BLYP gives PbZr3 (I4/mmm) a DOS within ~0.4 eV of EF of 1.196 states/eV per atom.

HSE06 predicts that As2 La1 P2 Sc3 (#35) (periodic 2/2 multilayer) has a DOS within ~0.4 eV of EF of 0.077 states/eV per atom.

r2SCAN+SOC gives Au1 Ba1 Ga1 (#62) a DOS within ~0.4 eV of EF of 0.475 states/eV per atom.

r²SCAN gives BaCaCuZn4Ge3 (P-4m2) (2 + 2 superlattice) a DOS within ~0.4 eV of EF of 0.308 states/eV per atom.